Simulation summary

otherwise H-passivated Si(001)-(2×1) surface, band of the rock of SbH2 bonded to Ge (one mode per cell) at the reacting site after the step SbH3(g) → SbH2* + H* (at the two atoms of one dimer (bare Ge and bare Ge)), 2.4 nm² surface cell; DFT-PBEsol (remark: not checked against measurements; the product may have lower forms; rough, from few k-points); integrated IR absorption intensity per cell, summed over both in-plane polarisations: 25 km/mol
clean (0001) surface of the β polymorph of Si₃N₄, band of the N-C stretch of CH3 bonded to N (mixed with the rock of CH3 bonded to C; the higher in wavenumber of 2 such; one mode per cell) at the reacting site after the step Hf(NEtMe)4 → Hf(NEtMe)3* + NEtMe*, 1.5 nm² surface cell; r2SCAN+rVV10 (remark: not checked against measurements; the product may have lower forms); infrared intensity per cell for polarization perpendicular to the surface: 24 km/mol
α-cristobalite SiO2(101) with 4.9 single silanols per nm², band of the Si-O stretch of OH bonded to Si (mixed with the bend of OH bonded to Si; motion of the slab's own bonds; 4 modes per cell) at the reacting site before the step O-H* + Ru(EtCp)(dmpd) → O-Ru(EtCp)* + Hdmpd (dmpd = 2,4-dimethylpentadienyl), 1.6 nm² cell; DFT-PBEsol (remark: not checked against measurements); infrared intensity per cell for polarization perpendicular to the surface: 300 km/mol
hydroxylated MgO(111), with 13.1 bridging OH per nm², band of the O-H stretch of weakly hydrogen-bonded OH bonded to three Mg (3 modes per cell) at the reacting site after the step O-H* + SiMe3(NMe2) → O-SiMe3* + HNMe2, 0.9 nm² cell; DFT-PBEsol (remark: not checked against measurements; the product may have lower forms; rough, from few k-points); integrated IR absorption intensity per cell, summed over both in-plane polarisations: 120 km/mol
hydroxylated α-Al₂O₃(0001) (15.3 bridging OH/nm²), band of the O-H stretch of hydrogen-bonded OH bonded to two Al (mixed with the O-H stretch of weakly hydrogen-bonded OH bonded to two Al; the highest in wavenumber of 3 such; one mode per cell) at the reacting site after the step O-H* + SiMe3Cl → O-SiMe3* + HCl, 1.4 nm² surface cell; r2SCAN+rVV10 (remark: not checked against measurements; the product may have lower forms); infrared intensity per cell for polarization perpendicular to the surface: 50 km/mol
hydroxylated monoclinic HfO2(-111), with 2.3 terminal OH and 2.3 bridging OH per nm², band of the torsion of OH bonded to Hf (one mode per cell) at the reacting site before the step O-H* + HfBr4 → O-HfBr3* + HBr, 1.3 nm² cell; DFT-PBEsol (remark: not checked against measurements); infrared intensity per cell for polarization perpendicular to the surface: 39 km/mol